Computed values

[r2SCAN] PbZrO3 (space group Pbam), interstitial Cu: copper Bader net charge at a total defect charge of +3 = 1.18 e, copper Bader net charge at a total defect charge of +2 = 1.00 e, copper Bader net charge at a total defect charge of +1 = 0.58 e, copper Bader net charge at a total defect charge of -1 = 0.33 e